First-principles data

| compound | space group | system | method | remark | conduction-band effective mass [m_e] |
|---|---|---|---|---|---|
| Al$_{4}$BrClI$_{2}$Te$_{4}$ | #1 | - | rev-vdW-DF2 | - | 0.35 |
| MgO$_{8}$P$_{2}$Sn | #12 | - | AK13 | - | 0.86 |
| Ag$_{4}$Hg$_{2}$OSSn$_{2}$Te$_{6}$ | #8 | - | r2SCAN | doubtful: the gap is so narrow that the bands may be inverted | 0.07 |
| AsClSe | #12 | - | HSE06+D3 | - | 0.57 |
| GeS$_{3}$Sn | #14 | - | LDA | - | 0.95 |
| CaLa$_{2}$O$_{6}$Zr | #14 | - | PBEsol | - | 1.88 |
| Cl$_{6}$Cu$_{2}$Sn | #146 | two-dimensional (2D) nanosheet, number of layers: 2 | rVV10 | - | 0.29 |
| SrO3 | Aea2 | - | LDA | - | 1.14 |
| Au$_{2}$BaO$_{8}$Sr$_{4}$ | #139 | - | r2SCAN | - | 0.53 |
| SeTeZn$_{2}$ | #8 | - | r2SCAN | - | 0.12 |
| Mg3CdZnS3Se2 | Cm | - | r2SCAN | - | 0.22 |
| In$_{2}$SSe | #44 | - | HSE06+D3(BJ) | - | 0.15 |
| AlGaS$_{4}$Sr | #23 | - | HSE12 | doubtful | 0.44 |
| Ge$_{2}$HfO$_{8}$Sn | #65 | - | r2SCAN+rVV10 | - | 0.30 |
| BeS$_{3}$Zn$_{2}$ | #44 | - | MGGAC | doubtful | 0.41 |
| Al$_{6}$AsSb$_{5}$ | #5 | - | r2SCAN | doubtful | 0.27 |
| CdCsInP$_{2}$ | #12 | - | PBEsol+D3 | - | 0.14 |
| Ba$_{3}$S$_{6}$SnSr$_{2}$ | #5 | - | r2SCAN | doubtful | 0.47 |
| Sr2PbF6 | Immm | - | PBEsol | - | 0.86 |
| Br$_{4}$CaLiNa | #8 | - | PBEsol+D3(BJ) | - | 0.79 |
| Br$_{4}$I$_{2}$K$_{2}$Ti | #12 | - | HSE12 | doubtful | 2.14 |
| ZrSe2 | R-3m | sheet, 2 layers | r2SCAN+D3(BJ) | doubtful | 0.39 |
| AgIn$_{2}$PSe$_{2}$ | #119 | - | r2SCAN+SOC | doubtful: the gap is so narrow that the bands may be inverted | 0.05 |
| B4Te3SeS4 | P1 | - | HSE06+D3 | doubtful | 0.48 |